First-principles data

Compound  Space group  System  Method  Result
tetragonal Bi2InZn2  I4/mmm  with the lattice vectors of Zn2InSb2  DFT-PBEsol  electronic density of states near the Fermi level (within about 0.2 eV) 0.377 states/eV per atom
tetragonal F5Nb  P4/n  pressure: 3 GPa  r2SCAN+D3(BJ)  electron band mass 2.59 m_e